Calculated properties

OSc2Se2 (C2/m, #12) (temperature: 300, carriers: electrons, doping: 19) was studied in r2SCAN, where its AMSET n-type PF_best/PF_worst at 300 K and the optimal doping for the best axis equals 214.1, its maximum figure of merit zT under electron doping at 300 K using an assumed lattice thermal conductivity equals 0.38, its conduction-band deformation potential equals 2.2 eV and its high-frequency dielectric constant used as input to AMSET equals 7.9.
Within r2SCAN, BBe2N (R-3m, #166) is found to have a bulk modulus K of 184 GPa.
Within r2SCAN+rVV10, Mg6Nb2Zn (P4/nmm) is found to have a formation energy of 0.0 eV/atom.
Within HSE06, Bi14O26Se2Te5 (Fmm2, #42) is found to have a calculated Eg^dir of 1.86 eV.
Within r2SCAN, anti-CdI2-type OTi2 is found to have a transport spin polarisation Pt (negative for minority spin) of 0.00 %, a min. plasma freq. over all directions of 3.17 eV, a highest Drude plasma frequency along any direction of 4.87 eV, a resistivity–mean free path product of 16.2 10⁻¹⁶ Ω m², a ρ × λ (best axis) of 11.0 10⁻¹⁶ Ω m² and a ρ0λ along the worst transport axis of 21.2 10⁻¹⁶ Ω m².
B2NiO6Ru (R-3, #148) (temperature: 300) was studied in r2SCAN+U (remark: without scattering by spins), where its largest principal value of the r2SCAN+U BTE lattice thermal conductivity tensor at 300 K equals 19.36 W/(m K), its κl,avg (300 K, isotopically pure, BTE, r²SCAN+U) equals 18.22 W/(m K), its a-axis lattice thermal conductivity κ_lat at 300 K (r2SCAN+U, phonon BTE) equals 19.36 W/(m K), its κ_lat,b (300 K, BTE, r²SCAN+U) equals 19.36 W/(m K) and its lattice thermal conductivity along the c axis at 300 K (BTE, r2SCAN+U) equals 14.53 W/(m K).
BePtV6 (Pm-3, #200) was studied in r2SCAN (remark: the magnetic order is undecided), where its maximum local magnetic moment equals 0.19 μB, its net magnetization equals 0.00 T, its abs(P(EF)) equals 0.00 % and its energy by which FM order is favored over the best competing order equals 0.0 meV per magnetic atom.
BeF4Mg (Cmcm, #63) was studied in a learned potential, on a structure that the potential relaxed and DFT didn't, where its equilibrium volume V0 from ML force field relaxation only (no DFT relaxation) equals 10.42 Å3/atom, its MLIP formation energy (MLIP-relaxed structure, no DFT relaxation) equals -3.691 eV/atom and its MLIP energy above competing phases (MLIP-relaxed structure, no DFT relaxation) equals 37 meV/atom.
Within r2SCAN+U, MgNiO7P2 (C2, #5) is found to have a maximum local magnetic moment of 1.72 μB, a net magnetization of 0.00 T and an energy by which FM order is favored over the best competing order of -1 meV per magnetic atom.
BiSc2Se (R-3m, #166) was studied in r2SCAN, where its magnetic moment per atom equals 0.0 μB/atom.
Within r2SCAN+rVV10, beta-As2Te3 (R-3m) is found to have a calculated density of 6.22 g/cc, a ΔE vs. competing phases of 15 meV/atom and a cohesive energy per atom of 2.70 eV/atom. In experiments on As2Te3 (C2/m), the cohesive energy is 2.64 eV per atom (heats of formation). In experiments on As2Te3 (monoclinic, C2/m), the density is 6.25 g/cm³.
Co12InMnSn6ZnZr7 (Imm2, #44) was studied in r2SCAN, where its cell volume per atom equals 16 Å3/atom.